Computed values

With r²SCAN, we obtain for LiBi (space group P4/mmm) a ΔEf of -0.41 eV atom⁻¹.

With r²SCAN, we obtain for iron thiophosphate (FePS3) (space group C2/m, no. 12) a ΔEf of -0.41 eV atom⁻¹.

Calculations on K2ZnCl2F2 (space group I4/mmm, no. 139) with r²SCAN yield a ΔEf of -2.40 eV atom⁻¹.

Calculations on GaCrO3 (space group P21/m) with r²SCAN+U yield a ΔEf of -2.26 eV atom⁻¹.

Calculations on the nickel tantalum selenide NiTa2Se7 (space group C2/m, no. 12) with r²SCAN yield a ΔEf of -0.64 eV atom⁻¹.

Calculations on BaFe2(CN)4 (space group P1) with r²SCAN+rVV10 yield a ΔEf of -0.03 eV atom⁻¹.

Calculations on the lithium iron tin oxide Li2FeSnO4 (space group C2/c, no. 15) with r²SCAN+U yield a ΔEf of -1.93 eV atom⁻¹.

With r²SCAN, we obtain for nickel(I) fluoride (NiF) (space group I-4m2, no. 119) a ΔEf of -0.90 eV atom⁻¹.

With r²SCAN+rVV10, we obtain for Y3O4Cl (space group R-3m, no. 166) a ΔEf of -3.73 eV atom⁻¹.

Calculations on pyrochlore sodium metaantimonate with r²SCAN yield a ΔEf of -1.75 eV atom⁻¹.

Calculations on intermetallic TbMgCu (space group P-62m, no. 189) with GGA-PBE yield a ΔEf of -0.21 eV atom⁻¹.

Calculations on the chromium niobium fluoride CrNbF6 (space group I4/mmm, no. 139) with r²SCAN+U yield a ΔEf of -3.05 eV atom⁻¹.

With r²SCAN+U, we obtain for BaEu2NiO5 (space group Immm) a ΔEf of -2.72 eV atom⁻¹.

With r²SCAN, we obtain for the cesium manganese zinc antimonide CsMn3ZnSb3 (space group Pma2, no. 28) a ΔEf of -0.34 eV atom⁻¹.

With r²SCAN, we obtain for CsPd5As3 (space group Cmcm) a ΔEf of -0.46 eV atom⁻¹.

With r²SCAN, we obtain for the scandium nickel carbide ScNiC2 (space group P4/nmm, no. 129) a ΔEf of -0.37 eV atom⁻¹.